Calculated properties

crystal  system  functional  ⁷³Ge NQCC (eQV_zz/h) [MHz]  N↑ − N↓ in the atom's Voronoi cell [electrons]
argutite (GeO₂)  V(Ge)-Hᵢ associate, charge -2, spin 1/2, about Cs symmetry, nucleus: Ge with 6 O at 1.76 to 1.97 Å, 1.91 Å from the atom with the most spin  DD-PBE0 on HSE06 geometries  30.8  -0.008